amorphous Si62Y22Al16 oxide; r2SCAN (remark: a learned potential made the glass); static dielectric constant 7.25
a-GaGeWOx (Ga:Ge:W = 57:23:20); r2SCAN (remark: a learned potential made the glass); static dielectric constant 10.7
a-ZnGeWSnOx (Zn:Ge:W:Sn = 54:21:20:5); r2SCAN (remark: a learned potential made the glass); static dielectric constant 11.7
a-As–Se–S (17 at.% As, 63 at.% Se and 20 at.% S); r2SCAN (remark: a learned potential made the glass); static dielectric constant 8.27
a-LaZrHfOx (La:Zr:Hf = 50:31:19); r2SCAN (remark: a learned potential made the glass); static dielectric constant 22.7
a-Ga–Ge–Se–S (20 at.% Ga, 18 at.% Ge, 12 at.% Se and 50 at.% S); r2SCAN (remark: a learned potential made the glass); static dielectric constant 9.10
a-Si-Ca-O-N (cation ratio Si:Ca = 65:35, N/(N+O) = 0.5); r2SCAN (remark: a learned potential made the glass); static dielectric constant 9.67
a-Ge–Se (21 at.% Ge and 79 at.% Se); r2SCAN (remark: a learned potential made the glass); static dielectric constant 7.21
amorphous Ge27Se50Te23; r2SCAN (remark: a learned potential made the glass); static dielectric constant 11.3
a-Si-Al-La-O-N (cation ratio Si:Al:La = 54:26:20, N/(N+O) = 0.54); r2SCAN (remark: a learned potential made the glass); static dielectric constant 12.0
amorphous Zr50La27Hf23 oxide; r2SCAN (remark: a learned potential made the glass); static dielectric constant 22.3
a-ZnGeWSnOx (Zn:Ge:W:Sn = 44:30:20:6); r2SCAN (remark: a learned potential made the glass); static dielectric constant 10.6
amorphous zinc aluminum oxide (Al/(Zn+Al) = 0.2); r2SCAN (remark: a learned potential made the glass); static dielectric constant 10.8
a-Ge–Te–Se (17 at.% Ge, 33 at.% Te and 50 at.% Se); r2SCAN (remark: a learned potential made the glass); static dielectric constant 15.4
amorphous In70Si21Zn9 oxide; r2SCAN (remark: a learned potential made the glass); static dielectric constant 13.2
a-HfLuSiOx (Hf:Lu:Si = 73:16:11); r2SCAN (remark: a learned potential made the glass); static dielectric constant 15.7
a-NbLaAlOx (Nb:La:Al = 50:30:20); r2SCAN (remark: a learned potential made the glass); static dielectric constant 20.3
a-Si-O-N (N/(N+O) = 0.62); r2SCAN (remark: a learned potential made the glass); static dielectric constant 7.08
a-SiKNaMgOx (Si:K:Na:Mg = 50:26:18:6); r2SCAN (remark: a learned potential made the glass); static dielectric constant 6.53
a-Si-B-O-N (cation ratio Si:B = 79:21, N/(N+O) = 0.45); r2SCAN (remark: a learned potential made the glass); static dielectric constant 5.58
a-TaTiZrOx (Ta:Ti:Zr = 50:42:8); r2SCAN (remark: a learned potential made the glass); static dielectric constant 22.4
amorphous Zr54Ti20Nb16La10 oxide; r2SCAN (remark: a learned potential made the glass); static dielectric constant 24.8
amorphous B65Al35 oxynitride with 24% N; r2SCAN (remark: a learned potential made the glass); static dielectric constant 5.68
amorphous As38S33Se29; r2SCAN (remark: a learned potential made the glass); static dielectric constant 9.41